Calculated properties

When the reaction Ru(tmm)(CO)3 → Ru(tmm)(CO)2* + CO* (Ru(tmm)(CO)3 = tricarbonyl(trimethylenemethane)ruthenium) at a full inhibitor layer of octylphosphonic acid (bound by OctPO3H2 → PC8H18O3* + ½ H2; 5.0 per nm²) on clean (100) surface of TiN (1.78 nm² supercell, gas pressure 10 Pa) is calculated with transition-state theory on r2SCAN+rVV10 (remark: not checked against measurements; from a constrained structure, not a true saddle; with estimated vibrations), the log10 of the pre-exponential factor for the reaction from the adsorbed state in s⁻¹ at 250 °C is 11.3 and the lg(k/s⁻¹) for the reaction starting from the adsorbed state, 250 °C is -37.5.
When the reaction HfCl4 → HfCl3* + Cl* at a full inhibitor layer of dichlorodimethylsilane (bound by SiMe2Cl2 + H* → SiC2H6Cl* + HCl; 3.3 per nm²) on amorphous HfO2 with 6.7 OH per nm² (1.19 nm² cell, gas at 10 Pa) is calculated with transition-state theory on ωB97M-V//r2SCAN+rVV10 (remark: not checked against measurements; an unconfirmed saddle; one patch of a glass that a learned potential made; with estimated vibrations), the lg(k/s⁻¹) for the reaction starting from the adsorbed state, 250 °C is -4.6.
When the reaction Mo(NtBu)2(NMe2)2 → Mo(NtBu)2(NMe2)* + NMe2* (Mo(NtBu)2(NMe2)2 = bis(tert-butylimido)bis(dimethylamido)molybdenum) at a full inhibitor layer of butanethiol (bound by BuSH → C4H9S* + ½ H2; 6.1 per nm²) on bare W(110) (1.48 nm² cell, gas at 10 Pa) is calculated with transition-state theory on rev-vdW-DF2//r2SCAN+rVV10 (remark: not checked against measurements; a surface atom is drawn up, over an unknown barrier; from a constrained structure, not a true saddle; the final products' energy is unknown; with estimated vibrations), the log₁₀ of the net reaction rate per surface site (s⁻¹) at 150 °C, side reactions ignored is -112.4, the log₁₀ of the net reaction rate per surface site (s⁻¹) at 250 °C, side reactions ignored is -92.2 and the log₁₀ of the net reaction rate per surface site (s⁻¹) at 350 °C, side reactions ignored is -78.4.
When bis(ethylcyclopentadienyl)ruthenium adsorbed on a full inhibitor layer of (3-aminopropyl)triethoxysilane (bound by APTES + H* → SiC7H18NO2* + C2H6O; 0.7 per nm²) on methylated amorphous SiO2 with 2.8 Si-CH3/nm² and 1.4 OH/nm² (model of SiOCH) (1.45 nm² of surface per supercell) is calculated with transition-state theory on ωB97M-V//r2SCAN+rVV10 (remark: not checked against measurements; one patch of a glass that a learned potential made; the slab may have a lower form; with estimated vibrations), the Ea(molecular desorption, 250 °C) in the Arrhenius rate law is 0.83 eV, the log10 of the rate coefficient for molecular desorption in s⁻¹ at 150 °C is 8.4, the log10 of the rate coefficient for molecular desorption in s⁻¹ at 250 °C is 10.3 and the log10 of the rate coefficient for molecular desorption in s⁻¹ at 350 °C is 11.5.
When tetrakis(dimethylamido)hafnium adsorbed on a full inhibitor layer of (dimethylamino)trimethylsilane (bound by SiMe3(NMe2) → SiC3H9* + C2H6N*; 1.1 per nm²) on Ru(0001) surface covered by a quarter monolayer of oxygen on hcp sites in a (2×2) pattern (1.76 nm² of surface per supercell) is calculated with r2SCAN+rVV10 (remark: not checked against measurements), the energy change on adsorption of the intact molecule (negative if bound) is -1.02 eV.